crystal & symmetry & theory & result \\
\hline
Pd4Sc3 & R-3 & r2SCAN & mass density 7.63 g/cc; formation energy with respect to competing phases -5 meV per atom; cohesive energy E_c 4.99 eV per atom; density of states at the Fermi energy 0.48 per eV per atom \\
UFe4P12 & Im-3 & r2SCAN & mass density 5.95 g/cc; formation energy with respect to competing phases -38 meV per atom; cohesive energy E_c 4.36 eV per atom \\
Pd2MnTi & P4/mmm & r2SCAN & maximum local magnetic moment 3.76 μ_B; saturation magnetisation μ_0M_s 0.55 T; modulus of the electron spin polarization P(E_F) 91 %; ferromagnetic stabilization energy relative to the lowest competing magnetic order 140 meV per magnetic atom \\
Rb2SnH6 & Fm-3m & r2SCAN & heat of formation -0.07 eV per atom \\